Computed values

Q: What does transition-state theory on optB88-vdW//r2SCAN+rVV10 (no better than guessing on published processes) give for the initial uptake of HfCl4 after the inhibitor trimethoxy(propyl)silane (100 Pa; a layer with a one-molecule gap in each cell wherever it stays) on a-Si$_{3}$N$_{4}$ with 4.3×10¹⁴ cm⁻² NH$_{2}$ and 4.3×10¹⁴ cm⁻² NH versus a-SiO$_{2}$ with 4.1×10¹⁴ cm⁻² OH (at 10 Pa precursor) (remark: r2SCAN+rVV10 missed its lab check on sticking probabilities; first steps on ideal surfaces, not a film's selectivity; one patch of a glass that a learned potential made; the slab has a lower form; this approach missed its lab check on selectivity; uptake on Si3N4 may be too high)?
A: The log10 of the uptake rate on Si3N4 over that on SiO2 (150 °C) is 0.0, the log10 of the uptake rate on Si3N4 over that on SiO2 (250 °C) is 0.0 and the log10 of the uptake rate on Si3N4 over that on SiO2 (350 °C) is 0.0.